r2SCAN+D3(BJ) predicts that the point defect Y_Ti in 1T-TiS2 (space group P-3m1, no. 164) (1 in every 9 substituted) has a ΔE_sub of -0.01 eV.
HSE06 predicts that the point defect Br_S (site 4 of 8) in ordered W0.2Mo0.8S1.6Se0.4 (space group Cm, no. 8) (1 in every 24 substituted) (remark: doubtful: it includes the strain energy of another functional's geometry) has a ΔE_sub of 1.71 eV.
LDA gives the point defect Sb_Mn (next to 8 Mn) in Mn3Si (space group Fm-3m, no. 225) (1 in every 24 substituted) (remark: doubtful) a ΔE_sub of 2.28 eV.
PET-OMat-S+D3(BJ) (machine-learned potential) predicts that I substituting for S (next to 4 Cd) in Cd3HgS4 (space group P-4m2) (1 in 16) has a ΔE_sub of 0.41 eV.
r2SCAN predicts that the point defect Ti_Ge in GeS2 (space group I-42d, no. 122) (1 in every 10 substituted) has a ΔE_sub of -2.42 eV.
r2SCAN gives the point defect Sc_Mn in hexagonal Mn3Ge (space group P6_3/mmc, no. 194) (1 in every 18 substituted) a ΔE_sub of 0.59 eV.
r2SCAN gives O substituting for N (next to 2 Ga and 2 In) in In3Ga2AlN6 (space group P2) (1 in 12) a ΔE_sub of -1.69 eV.
HSE06 predicts that Co substituting for Ge in hexagonal-diamond Ge (space group P63/mmc) (1 in 48) (remark: doubtful) has a ΔE_sub of 2.39 eV.
PET-OMAD-S (machine-learned potential) predicts that the point defect Cu_Ag (site 1 of 2) in Ag6InSb (space group P-6m2, no. 187) (1 in every 18 substituted) has a ΔE_sub of 0.27 eV.
PBEsol gives Pb substituting for Bi in Sc4C2Bi (space group R-3m) (1 in 4) a ΔE_sub of 0.14 eV.
r2SCAN+SOC gives Cd substituting for Ta in TaPd (space group P4/nmm) (1 in 16) (remark: doubtful: it includes the strain energy of another functional's geometry) a ΔE_sub of 0.88 eV.
HSE06 predicts that the point defect Sb_S in corundum-type In2S3 (1 in every 24 substituted) has a ΔE_sub of 2.72 eV.
SevenNet-0 (machine-learned potential) gives Pt substituting for Cu in CaScCuSe3 (space group Cmcm) (1 in 6) a ΔE_sub of 0.19 eV.
r2SCAN gives the point defect Pt_Ni (5-fold site) in ScNi2Ge3 (space group Fmmm, no. 69) (1 in every 8 substituted) a ΔE_sub of -0.13 eV.
r2SCAN+rVV10 gives the point defect Si_In in CaYAgIn (space group F-43m, no. 216) (1 in every 8 substituted) a ΔE_sub of -0.24 eV.
r2SCAN+rVV10 predicts that Br substituting for F (site 3 of 3) in Mg2AgF5 (space group Cmcm) (1 in 30) (remark: doubtful: it includes the strain energy of another functional's geometry) has a ΔE_sub of 3.26 eV.
r2SCAN+rVV10 gives the point defect Te_Br in Cs2HfBrI5 (space group I4mm, no. 107) (1 in every 4 substituted) (remark: doubtful: it includes the strain energy of another functional's geometry) a ΔE_sub of 2.98 eV.
PET-OMAD-S (machine-learned potential) predicts that the point defect Au_Ag (4-fold site) in LaAg2Al2 (space group Cmme, no. 67) (1 in every 12 substituted) has a ΔE_sub of -0.89 eV.
SevenNet-l3i5 (machine-learned potential) predicts that the point defect Co_Cu in CuGa5 (space group I4/mcm, no. 140) (1 in every 4 substituted) has a ΔE_sub of -1.01 eV.
r2SCAN+rVV10+SOC gives the point defect Ga_Cd (site 2 of 2) in Pb4Cd3SeTe6 (space group P-1, no. 2) (1 in every 6 substituted) (remark: doubtful: it includes the strain energy of another functional's geometry) a ΔE_sub of 0.68 eV.
optPBE-vdW predicts that the point defect In_Sn in FrSnTe3 (space group P-1, no. 2) (1 in every 6 substituted) (remark: doubtful: it includes the strain energy of another functional's geometry) has a ΔE_sub of 0.09 eV.
HSE06 gives the point defect S_As in Pb2AsI (space group R3m, no. 160) (1 in every 7 substituted) a ΔE_sub of -0.24 eV.
PBEsol predicts that the point defect W_Ta in Ba3Ta2O8 (space group R-3m, no. 166) (1 in every 4 substituted) has a ΔE_sub of 3.62 eV.
SevenNet-l3i5 (machine-learned potential) predicts that V substituting for In in In (space group I4/mmm) (1 in 32) has a ΔE_sub of 1.25 eV.